| compound | space group | system | method | remark | result |
|---|---|---|---|---|---|
| monoclinic Sr6Cd4GeP7 | C2/m, no. 12 | two solute atoms near each other | HSE06 | - | computed width of the largest electronic gap close to EF 0.267 eV; computed energy gap between occupied and unoccupied states 0.267 eV |
| Ga4Al3P7 | R3 | - | HSE06 | - | computed width of the largest electronic gap close to EF 2.295 eV; computed energy gap between occupied and unoccupied states 2.295 eV |
| monoclinic CsLiMgS2 | C2/m, no. 12 | bromine substitutional on sulfur (5-fold site), on 1 of 12 sublattice sites | HSE06 | - | computed width of the largest electronic gap close to EF 4.048 eV; computed energy gap between occupied and unoccupied states 0.000 eV |
| tetragonal HfSnO4 | P-421m, no. 113 | - | DSH | - | computed width of the largest electronic gap close to EF 5.646 eV; computed energy gap between occupied and unoccupied states 5.646 eV |
| rhombohedral Cd2HgO3 | R-3m, no. 166 | gold substitutional on cadmium, on 1 of 8 sublattice sites | HSE06 | - | computed width of the largest electronic gap close to EF 1.184 eV; computed energy gap between occupied and unoccupied states 0.000 eV |
| Ba2CrNbO6 | Fm-3m | - | HSEsol | not the ground state | computed width of the largest electronic gap close to EF 3.290 eV; computed energy gap between occupied and unoccupied states 3.290 eV; largest atomic spin magnetic moment 2.595 μ_B |
| orthorhombic CdHg3STe3 | Amm2, no. 38 | silver substitutional on cadmium, on 1 of 4 sublattice sites | HSE06 | - | computed width of the largest electronic gap close to EF 0.219 eV; computed energy gap between occupied and unoccupied states 0.000 eV |
| tetragonal MgCd2HgSe4 | I-42m, no. 121 | zinc substitutional on mercury, on 1 of 5 sublattice sites | LDA | - | computed width of the largest electronic gap close to EF 0.495 eV; computed energy gap between occupied and unoccupied states 0.495 eV |